Calculated properties

With DFT-r2SCAN, we obtain for Li2BaSiO4 in P63cm an exothermicity of the reaction with ice of 0.10 eV per molecule and a first-step mass uptake from ice of 11.1 %.